First-principles data

formula & symmetry & case & functional & remark & Fermi-contact hyperfine coupling a for silicon-29 [MHz] & axial spin-dipolar term b of the ²⁹Si A-tensor (A∥ = a$_{iso}$ + 2b) [MHz] \\
\hline
diamond cubic elemental silicon & - & ($\mathrm{In_{Si}}$–$\mathrm{Cr_{i}}$) defect complex, charge +1, spin 2, about Cs symmetry, nucleus: Si with 4 Si at 2.33 to 2.36 Å, 4.89 Å from the atom with the most spin & r2SCAN on HSE06 geometries & the isotropic part lacks core polarization & -8.27 & -0.76 \\
4H-carborundum & - & ($\mathrm{O_{C}}$–$\mathrm{Ti_{Si}}$) defect complex, 4H polytype, charge +1, spin 1/2, on the hexagonal site of C and the quasi-cubic site of Si, about Cs symmetry, nucleus: Si with 3 C at 1.83 to 1.86 Å and 1 O at 1.92 Å, 3.04 Å from the atom with the most spin & DFT-HSE06 & the isotropic part lacks core polarization & -8.76 & 0.17 \\
beta-trisilicon tetranitride & P6$_3$/m, No. 176 & ($\mathrm{B_{Si}}$–$\mathrm{Ti_{Si}}$) defect complex, charge 0, spin 1/2, about Cs symmetry, nucleus: Si with 4 N at 1.73 to 1.76 Å, 3.21 Å from the atom with the most spin, mean of 2 alike & PBEsol on HSE06 geometries & the isotropic part lacks core polarization & 5.09 & -0.42 \\
low quartz (silicon(IV) oxide) & - & ($\mathrm{Hf_{Si}}$–$\mathrm{S_{O}}$) defect complex, charge +1, spin 1/2, about C1 symmetry, nucleus: Si with 3 O at 1.60 Å and 1 S at 2.13 Å, 2.13 Å from the atom with the most spin & r2SCAN on HSE06 geometries & the isotropic part lacks core polarization & 28.4 & 0.66 \\